Computed values

[ωB97M-V/SMD//B3LYP-D4 with 12 explicit outer waters and a learned potential's vibrations] the aqueous conversion of [Hf(H3SiO4)2(OH)2(H2O)2] (octahedral, singlet, ligand bound by 2 O, protonated at O ×6) to [Hf(H3SiO4)2(OH)2(H2O)3] (pentagonal bipyramidal, singlet, ligand bound by 2 O, protonated at O ×6), balanced by liquid water; ligand, in any protonation state: silicate (remark: not checked against measurements; unsure by about 10 kJ/mol): standard Gibbs energy change at 25 °C = 5.0 kJ/mol
[ωB97M-V/SMD//B3LYP-D4 with no outer waters] aqueous conversion of [MoO2(HPO4)(OH)(H2O)2]⁻ (distorted octahedral, singlet, ligand bound by 1 phosphoryl O, protonated at phosphoryl O) to [MoO2(HPO4)(OH)]⁻ (trigonal bipyramidal, singlet, ligand bound by 2 phosphoryl O, protonated at phosphoryl O), balanced by liquid water; ligand, in any protonation state: phosphate (remark: not checked against measurements): standard Gibbs energy change at 25 °C = -15.4 kJ/mol